orthorhombic Y$_3$IrO$_7$ [#63]
functional: r2SCAN+rVV10
magnetization M: 0.18 Bohr magnetons per atom

orthorhombic CrSeBr [#59], two-dimensional crystal, 1L
functional: rVV10
magnetization M: 1.00 Bohr magnetons per atom

trigonal Rb$_2$NaMnH$_6$ [#164], (11-20)-oriented surface, film thickness 11.9 Å
functional: HSE06
magnetization M: 0.20 Bohr magnetons per atom

tetragonal MgMnSi [#129], (100)-oriented surface, film thickness 5.7 Å
functional: HSE06
remark: doubtful: the result may owe much to the strain of another method's geometry
magnetization M: 1.22 Bohr magnetons per atom

LuCoH3 [Cmcm], (100) surface, 5.3 Å film
functional: HSEsol
magnetization M: 0.33 Bohr magnetons per atom

monoclinic TiVO$_4$ [#11]
functional: TASK
magnetization M: 0.17 Bohr magnetons per atom

Co4Ni [Immm]
functional: HSE06
remark: doubtful: the cells may be in different spin or electronic states, so their differences needn't come from the stated change
magnetization M: 1.68 Bohr magnetons per atom

VPd$_3$, (111)-cut slab, around 11 angstroms thick, outermost palladium swapped out for zinc
functional: PBEsol
magnetization M: 0.53 Bohr magnetons per atom